Calculated properties

reaction in water from reactants H3PO4 and Ga(OH)2(NH2)(H2O) to products NH3 and P(O)(OH)2(OGa(OH)2(H2O)), 1 molar in pure water, molecules treated as undissociated, explicit solvent omitted; LC-ωPBE-D3(BJ)/SMD//B3LYP-D4 (remark: checked against only a few measurements); free energy of reaction ΔG_r (T = 25 °C) 6.9 kJ/mol
CH3COOH + SiF(OH)2(OSiH3) → SiF(OH)2(OC(O)(CH3)) + SiH3(OH) in water, 1 molar in pure water, molecules treated as undissociated, explicit solvent omitted; LC-ωPBE-D3(BJ)/SMD//B3LYP-D4 (remark: checked against only a few measurements); free energy of reaction ΔG_r (T = 25 °C) 34.2 kJ/mol
aqueous-phase reaction between H2O2 and GeH3(GeH3) forming H2O and GeH3(OGeH3), 1 molar in pure water, molecules treated as undissociated, explicit solvent omitted; DLPNO-CCSD(T)/CBS//B3LYP-D4 plus ωB97M-V/SMD solvation (remark: checked against only a few measurements); free energy of reaction ΔG_r (T = 25 °C) -353.3 kJ/mol
aqueous-phase reaction between SiF(OSiH3)3 and NH2OH forming SiF(ONH2)(OSiH3)2 and SiH3(OH), 1 molar in pure water, molecules treated as undissociated, explicit solvent omitted; r2SCAN-D4/SMD//B3LYP-D4 (remark: checked against only a few measurements); free energy of reaction ΔG_r (T = 25 °C) 18.4 kJ/mol